{"formula": "rock-salt BaTe", "sg": "Fm-3m", "case": "(110) surface, 9.8 Å film", "xc": "GGA-PBEsol", "mean nearest-neighbour distance [Å]": 3.355, "slab thickness between the outermost nuclei [Å]": 7.342, "minimum nearest-neighbour distance [Å]": 3.334}
{"formula": "Au", "sg": "Im-3m", "case": "(110) surface, 7.0 Å film", "xc": "GGA-PBE", "mean nearest-neighbour distance [Å]": 2.859, "slab thickness between the outermost nuclei [Å]": 4.667, "minimum nearest-neighbour distance [Å]": 2.859}
{"formula": "WS3", "sg": "P4/ncc", "case": "sheet, 1 layer", "xc": "PBE+D3(BJ)", "mean nearest-neighbour distance [Å]": 2.212, "distance between the outermost atomic planes [Å]": 5.555, "unit-cell edge length a [Å]": 5.805}
{"formula": "(100) AlB2N2P surface", "sg": "Imm2", "case": "4.0 Å film", "xc": "GGA-PBEsol", "mean nearest-neighbour distance [Å]": 1.665, "slab thickness between the outermost nuclei [Å]": 3.679, "minimum nearest-neighbour distance [Å]": 1.515}
{"formula": "(100) InGa2B2P5 surface", "sg": "I-4m2", "case": "5.4 Å film", "xc": "GGA-PBEsol", "mean nearest-neighbour distance [Å]": 2.146, "slab thickness between the outermost nuclei [Å]": 4.285, "minimum nearest-neighbour distance [Å]": 1.925}
{"formula": "ScAlO3 (scandium aluminate)", "sg": "R3c", "case": "(11-20) surface plane, 7.5 Å film", "xc": "DFT-LDA", "mean nearest-neighbour distance [Å]": 1.882, "slab thickness between the outermost nuclei [Å]": 6.582, "minimum nearest-neighbour distance [Å]": 1.792}
{"formula": "(11-20) Li4SSe surface", "sg": "R-3m", "case": "4.2 Å film", "xc": "GGA-PBE", "mean nearest-neighbour distance [Å]": 2.406, "slab thickness between the outermost nuclei [Å]": 2.181, "minimum nearest-neighbour distance [Å]": 2.384}
{"formula": "TiCu", "sg": "P-6m2", "case": "(11-20) surface, 8.1 Å film", "xc": "GGA-PBE", "mean nearest-neighbour distance [Å]": 2.487, "slab thickness between the outermost nuclei [Å]": 6.913, "minimum nearest-neighbour distance [Å]": 2.415}